| crystal | symmetry | case | experiment | theory | result |
|---|---|---|---|---|---|
| Rb6PdGe4Cl24 | Cm | - | - | r2SCAN+rVV10 | magnetic moment 0.00 μB/atom |
| Ac4Cd3In5 | P3m1 | spin-orbit: if heavy | - | the Boltzmann equation for a metal (r2SCAN, scaled by Ziman's formula, with PBEsol's spin-orbit correction) | phonon-limited resistivity at 77 K by Ziman's formula in r2SCAN, with any correction for spin-orbit coupling 16.68 μΩ cm |
| orthorhombic Cu2Tl2SiTe4 | Ibam | - | - | HSE06 | computed band gap 0.00 eV |
| orthorhombic barium silicide | Pnma | - | band gap = 1.3 eV (orthorhombic BaSi2 type, 300 K, indirect) | HSE06 | computed band gap 1.25 eV |
| trigonal Pt3Y2LaSb3 | P3m1 | - | - | r2SCAN | formation energy -1.33 eV/atom |
| orthorhombic PdNiCs4SbP3 | Imm2 | - | - | r2SCAN | magnetic moment 0.00 μB/atom |
| VSi2 | F222 | - | VSi2 (hexagonal, P6222): density = 4.7 g/cm³ | r2SCAN | density 4.75 g/cm³; energy above competing phases 9 meV/atom; cohesive energy 5.12 eV/atom; states at Fermi level 0.44 per eV per atom |
| hexagonal VBa3Te5 | P63/mcm | - | - | r2SCAN | volume 34.1 Å³/atom |